Simulation summary

- amorphous InGaZnO4 cooled from the melt at 270 K/ps, H atom (neighbours In at 1.79 Å (which has 5 O), Zn at 1.96 Å (3 O); nearest O at 2.50 and 2.74 Å) at an O vacancy holding one H (charge 0; as H on metal; the missing O was bonded to 2 In and 1 Ga; nearest metals Ga at 1.9 Å, In at 2.3 Å, Zn at 2.7 Å, In at 2.7 Å and In at 3.6 Å): LAK on r2SCAN geometries (remark: a learned potential made the glass; it may ionize in a larger cell; this form is never the stable one in HSE06) net s spin on the atom (in its PAW sphere) 0.014 electrons
- α-cristobalite SiO2(101) surface with 4.9 single silanols/nm², etch step (*O)3SiF + HF(g) → (*O)2SiF2 + *OH (HF breaking the Si-O back bond; biaxially strained by -2%), simulation box with 1.57 nm² in-plane area: transition-state theory on HSE06-D3(BJ)//r2SCAN+rVV10 with a CCSD(T) cluster correction (remark: r2SCAN+rVV10 missed its lab check on barriers; a lower path may exist) log10 of the rate of crossing the barrier in s⁻¹ (from the gas at 1 Torr, per free site, 25 °C) -18.1, log10 of the rate of crossing the barrier in s⁻¹ (from the gas at 1 Torr, per free site, 250 °C) -9.3, log10 of the rate of crossing the barrier in s⁻¹ (from the gas at 1 Torr, per free site, 600 °C) -4.5, log10 of the rate constant of crossing the barrier in s⁻¹ (from the adsorbed state, 25 °C) -17.9, log10 of the rate constant of crossing the barrier in s⁻¹ (from the adsorbed state, 250 °C) -5.0, log10 of the rate constant of crossing the barrier in s⁻¹ (from the adsorbed state, 600 °C) 1.9
- Cu grain boundary diffusion along the Σ9 (221)[1-10] symmetric tilt boundary in fcc Ir: RPBE (remark: the same calculation in r2SCAN missed its lab check) energy of the substitutional Cu above the most stable state of Cu there 0.00 eV, energy of the pair of substitutional Cu and a vacancy on Ir sites above the most stable state of Cu there 1.21 eV, energy of the Cu interstitial or interstitialcy above the most stable state of Cu there 1.24 eV
- Si dangling bond (backed by three O) with P in place of the Si near the interface of SiO2 on Si(001) (model 2), d_int = 2.6 Å (in a-SiO2, from interface #1): HSE06 (remark: one site in one model; not checked against measurements) passivation reaction energy (negative if exothermic) exchanging atoms with black P and Si (Fermi level at mid-gap of Si) 0.43 eV
- a-In–Ga–Zn–O with cation ratio In:Ga:Zn = 2:3:1, O atom (bonded to 2 Ga and 2 Zn at 1.91 to 2.13 Å), pristine, quenched model 8: LAK on r2SCAN geometries (remark: such values missed their lab check; a learned potential made the glass) quadrupole coupling C_Q of ¹⁷O 3.51 MHz
- amorphous In-Ga-Zn oxide (In:Ga:Zn = 1:3:6), O atom (bonded to 2 In and 2 Zn; 2.55 Å from the defect) at interstitial H (charge +1; as a hydroxyl; nearest metals Zn at 2.3 Å, Zn at 2.4 Å, Zn at 2.5 Å, Zn at 2.6 Å and In at 2.8 Å): r2SCAN (remark: such values missed their lab check; a learned potential made the glass; includes a lasting rearrangement of the glass) quadrupole coupling C_Q of ¹⁷O 2.23 MHz, field-gradient asymmetry η 0.51
- clean GaP(001)-2×4 with mixed dimers, neutral As atom on P's site, 2.36 nm² cell: r2SCAN+rVV10 (remark: this method missed its lab check) segregation energy from the seventh atomic layer to the top atomic layer (negative if favourable) -0.33 eV, segregation energy from the seventh atomic layer to the third atomic layer (negative if favourable) -0.15 eV, segregation energy from the seventh atomic layer to the fifth atomic layer (negative if favourable) -0.06 eV
- the fourth transition state in the aqueous cleavage of the Si-O bond of SiF-O at a corner of the prism Si6O9, on the edge between its two triangles, whose other corners bear H (a cluster model of SiO2) by water, 3 further explicit waters, in pure water, associative path; at this point: Si-O breaks: B3LYP-D4/C-PCM Si-O distance (bond to the leaving group) 2.111 Å, magnitude of the imaginary frequency 66 cm-1
- gaseous FeCp, name: (cyclopentadienyl)iron: binary-encounter-Bethe (BEB) theory on G0W0 levels//ωB97X-D3(BJ) (remark: not checked against measurements; a ground state's spin is unsure) electron-impact ionization rate coefficient (Maxwellian electrons, kT = 2 eV) 1.2e-15 m³/s, electron-impact ionization rate coefficient (Maxwellian electrons, kT = 3 eV) 6.4e-15 m³/s, electron-impact ionization rate coefficient (Maxwellian electrons, kT = 5 eV) 3e-14 m³/s, electron-impact ionization rate coefficient (Maxwellian electrons, kT = 10 eV) 1.2e-13 m³/s
- hydroxylated m-HfO2(-111) (2.3 terminal OH and 2.3 μ-OH per nm²), band of the bend of OH bonded to two Hf (mixed with the antisymmetric Mo-O stretch of O bonded to Hf and Mo; the 3rd highest in wavenumber of 4 such; one mode per cell) at the reacting site before the step O-H* + O-MoO2Cl* → (O)2MoO2* + HCl (earlier: MoO2Cl2 binds at O-H and loses Cl as HCl), computational cell 1.3 nm² in area: r2SCAN+rVV10 (remark: such values missed their lab check in r2SCAN+rVV10; other bonds also changed, which the equation doesn't show) harmonic wavenumber 843 cm-1, harmonic wavenumber with D in place of H 617 cm-1
- CF on Si(100)-(2×1) bearing an OH–H pair on every dimer in the same-side (non-alternating) arrangement along the row, molecular adsorption, coverage 0.85 nm⁻²: HSE06-D3//r2SCAN+rVV10 (remark: not checked against measurements; the surface is metastable, as it has a lower form; at best metastable, as a reacted form is lower in r2SCAN+rVV10) adsorption energy (negative if bound) -0.71 eV
- bare wurtzite ZnO(10-10), ordered monolayer of the carboxylic acid C12H22O2 (R-COOH → RCOO* + H*, R = undec-10-enyl, H* on a surface anion), molecules packed at 3.98 per nm², 2 to a cell: BEEF-vdW on rev-vdW-DF2 geometries (remark: this kind of calculation missed its lab check; such changes were mostly too negative) change in work function on coating (the step in the vacuum level, with no band bending) -0.09 eV
- bare W(110), C atom (bonded to 2 H and 2 C; C-C 1.52 Å) of intact adsorbed BuSH, coverage 0.88 per nm²: PBEsol ΔSCF on r2SCAN+rVV10 geometries (remark: its lab check passed, but had no case like this; at best metastable, as a reacted form is lower; the hole is probably overscreened in this small cell; a charge-transfer final state, so the main line may lie higher) core-level C 1s binding energy (from the Fermi level, calibrated to one measured line) 285.03 eV
- amorphous Ga-Zn-O with Ga:Zn = 1:1, O atom (bonded to 1 Ga and 2 Zn; 3.86 Å from the defect) at interstitial H (charge -1; as a hydroxyl; nearest metals Zn at 2.6 Å, Ga at 2.6 Å, Zn at 2.7 Å, Zn at 2.8 Å and Ga at 2.9 Å): r2SCAN (remark: not checked against measurements; a learned potential made the glass; metals trap two of the electrons; without the cell's charged background, about 0.2 eV higher per unit of positive charge; with the core hole its sign may differ) initial-state O 1s binding-energy shift (relative to its element's mean in the defect-free film) -0.65 eV, initial-state O 1s binding-energy shift (relative to the same atom without the defect) -0.18 eV
- indium phosphide (InP) [#216], ordered alloy with arsenic at a site fraction x = 1/8 on the phosphorus sublattice, neutral In8P7As supercell, space group F-43m, (111)[11-2] shear, all other stress components relaxed: r2SCAN strain energy (at 42% shear strain) 227.1 meV/atom, strain energy (at 45.5% shear strain) 252.1 meV/atom
- a shorted capacitor of polar (Pca21) HfO2 (001) between O-ended RuO2(100) electrodes, 8 cation planes thick, rutile RuO2 strained to fit the film, abrupt single-domain model, polarization counted from cubic fluorite, polarized from bottom to top, with one O moved from the film's outermost layer into the electrode at the top interface, one per 79 Å², neutral cell: spin-polarized r2SCAN+rVV10 on geometries relaxed without spin (remark: the same calculation in r2SCAN+rVV10 missed its lab check; an electrode reconstructed; an energy is sensitive to spin) energy to move that O into the electrode 5.82 eV